Simulation summary

YNiS3 in Pnma, -3% biaxial strain in the (001) plane; PBEsol+DMFT; calculated electronic band gap: 0.00 eV
CuIr₇ in Fm3̄m, no. 225, -3% biaxial strain parallel to (001); HISS+SOC; calculated electronic band gap: 0.00 eV